DFT results

MACE-MPA-0 (machine-learned potential) gives the (110) surface of Fe4CoPt2Ni (space group P4mm) (9.4 Å film) a surface energy σ of 2.1 J/m².
HSE predicts that Ge substituting for Si (site 3 of 3) in La2MnIr3Si4 (space group C222) (1 in 12) (remark: doubtful) has an energy of substitution of 0.2 eV.
r²SCAN gives Au3Cu7Ga4 (space group P-1) a DOS near E_F (about ±0.4 eV) of 0.283 states/eV per atom.
PBEsol+DMFT gives BaCoSeSO8 (space group Cm) a largest screened d-shell local moment in the paramagnetic phase of 2.866 μB and a largest instantaneous d-shell moment m_inst of 2.892 μB.
HSE gives a neutral vacant Ga site (site 2 of 2) in GaBP2 (space group #156) (32-site supercell) a calculated gap between the highest occupied and lowest unoccupied levels of 0.000 eV.
r²SCAN predicts that neutral interstitial O in Sr4CaAl9 (space group #166) (28-site supercell) has a DOS near E_F (about ±0.4 eV) of 0.378 states/eV per atom.
DFT-LDA predicts that LiSbSe2 (space group #141) (remark: doubtful: it includes the strain energy of another functional's geometry) has a formation energy from the elements of -0.7 eV per atom.
r²SCAN gives the (110) facet of Fe2PtPdNi2 (space group #123) (film 11.1 angstroms in thickness) (remark: doubtful) a spin polarization near the Fermi level of -74.48 %.
GGA-PBEsol predicts that the (010) surface of Pb3SSeTe (space group P21/m) (8.7 Å film) has an electron affinity of 3.8 eV.
HSEsol+SOC gives the (11-20) facet of SrAuBi (space group #186) (film 4.8 angstroms in thickness) a calculated electronic band gap of 0.8 eV.
HSE06+D3(BJ) gives a sheet of HfZrV2S8 (space group C2/m) (2 layers) (remark: doubtful: the cells may differ in a second way, such as a distortion that only some of them made, so their differences needn't come from the stated change) a calculated electronic band gap of 1.0 eV.
r2SCAN+rVV10 predicts that the (110) facet of rock-salt PbTe (film 13.7 angstroms in thickness) has an ionization potential (IP) of 4.9 eV. In experiments on PbTe (Fm-3m), the ionisation energy is 5 eV (sum of gap and electron affinity).
r²SCAN gives the (001) facet of Ti3TaMo8 (space group #71) (film 4.8 angstroms in thickness) a mean nearest-neighbour (NN) spacing of 2.536 Å, a slab thickness between the outermost nuclei of 3.062 Å and a separation of the closest pair of atoms of 2.426 Å.
GGA-PBEsol gives the (100) facet of Sc2InN3 (space group #129) (film 9.6 angstroms in thickness) a surface energy σ of 2.4 J/m².
GGA-PBEsol gives the (110) facet of SrZrO3 (space group #15) (film 11.1 angstroms in thickness) a surface energy σ of 1.6 J/m².
r²SCAN gives MnNiFe6Co6 (space group #38) a DOS near E_F (about ±0.4 eV) of 0.554 states/eV per atom, a spin polarization near the Fermi level of -51.75 %, a highest spin moment of any atom of 3.575 μB and a formation energy referenced to the Fmm2 phases of MnFe3Co3 and NiFe3Co3 of -39.67 meV/atom.